Computed values

1. reactant complex of the gas-phase abstraction Nb((CH3)3CN)(N(CH3)2)3 + OH → Nb(CH3C(CH2)(CH3)N)(N(CH3)2)3 + H2O, 2S+1 = 2: ωB97X-D3(BJ) ΔS(298 K, 1 bar) relative to separated reactants -133.2 J/(mol K), length of the additional Nb-O bond between the two reactants 1.99 Å, MBO of the extra Nb–O bond between the two reactants 0.92, Hirshfeld charge of the first reactant fragment 0.27 e, net spin population on the first reactant fragment 1.00
2. ScBr$_3$·(CH$_3$)$_3$CNH$_2$ adduct preceding gas-phase protolysis to Sc((CH$_3$)$_3$CNH)Br$_2$ and HBr, multiplicity = 1: ωB97X-D3(BJ) ΔS(298 K, 1 bar) relative to separated reactants -167.0 J/(mol K), Hirshfeld charge of the first reactant fragment -0.34 e
3. the reactant complex of the gas-phase ligand exchange SiHCl2CH3 + Al(CH3)3 → SiCl2(CH3)2 + AlH(CH3)2, singlet: ωB97X-D3(BJ) ΔS(298 K, 1 bar) relative to separated reactants -161.4 J/(mol K), length of the additional Cl-Al bond between the two reactants 2.63 Å, MBO of the extra Cl–Al bond between the two reactants 0.25, Hirshfeld charge of the first reactant fragment 0.21 e
4. exit-channel complex of the gas-phase WF$_6$ + GeH$_4$ → WHF$_5$ + GeH$_3$F ligand exchange, multiplicity = 1: ωB97X-D3(BJ) ΔS(298 K, 1 bar) relative to separated reactants -114.1 J/(mol K), Hirshfeld charge of the first reactant fragment -0.28 e